rubidium hydroselenide (#11) / HSE06 hybrid DFT / mean Rb-site bond distance (CN = 10): 3.500 angstrom
CaBi<sub>2</sub>S<sub>3</sub>O (#8) / r2SCAN meta-GGA (remark: without LO-TO splitting) / highest-frequency Γ mode without LO–TO splitting: 401 cm-1
Cu<sub>3</sub>AsSe<sub>4</sub> (#215) / DFT (PBEsol) / atomic volume: 21.1 A^3/atom
SrMgAg<sub>2</sub>Zn<sub>2</sub> (#164) / PET-OMAD-S (machine-learned potential) / E<sub>form</sub>: -0.22 eV/atom